[GGA-PBE] MgPb3Se4 [Pm-3m, No. 221] (remark: doubtful: it includes the strain energy of another functional's geometry): enthalpy of mixing ΔH_mix from the Fm-3m end members PbSe and MgSe = 84.15 meV per atom
[GGA-PBE] Mg3PbSe4 [Pm-3m] (remark: doubtful: it includes the strain energy of another functional's geometry): enthalpy of mixing ΔH_mix from the Fm-3m end members PbSe and MgSe = 113.4 meV per atom